1. free-standing (011) slab of polar orthorhombic (Pca21) ZrO2 with 8 cation layers, 1×2 slab, polar c axis, OH⁻ and H⁺ adsorbed on the positive and negative faces respectively, 1 of each per 76 Å² cell: r2SCAN+rVV10 (remark: not checked against measurements) average M–O_2c bond length on the positive polar face 2.00 Å, mean QTAIM charge of O with 2 nearest-neighbour cations at the polarisation's positive face -1.26 e, average M–O_3c bond length on the positive polar face 2.14 Å, mean QTAIM charge of O with 3 nearest-neighbour cations at the polarisation's positive face -1.31 e, average M–O_4c bond length on the positive polar face 2.21 Å, mean QTAIM charge of O with 4 nearest-neighbour cations at the polarisation's positive face -1.36 e
2. unsupported (010) nanosheet comprising 6 cationic layers of m-HfO2 (P21/c), ε∥ = -1.5% (biaxial), no surface passivation: r2SCAN+rVV10 (remark: not checked against measurements) mean surface M–(μ_2-O) bond distance 1.97 Å, mean Bader charge qB of μ_2-O at the surface -1.23 e, mean surface M–(μ_4-O) bond distance 2.20 Å, mean Bader charge qB of μ_4-O at the surface -1.36 e
3. free-standing (111) slab of polar orthorhombic (Pca21) Hf0.5Zr0.5O2 with 5 cation layers, polar axis c, Hf and Zr in alternate planes, with 1 × (3 O replaced by 2 N) on each face per 45 Å² cell: r2SCAN+rVV10 (remark: not checked against measurements) average M–O_2c bond length on the positive polar face 1.99 Å, mean QTAIM charge of O with 2 nearest-neighbour cations at the polarisation's positive face -1.29 e, average M–O_3c bond length on the positive polar face 2.17 Å, mean QTAIM charge of O with 3 nearest-neighbour cations at the polarisation's positive face -1.36 e, average M–O_4c bond length on the positive polar face 2.15 Å, mean QTAIM charge of O with 4 nearest-neighbour cations at the polarisation's positive face -1.34 e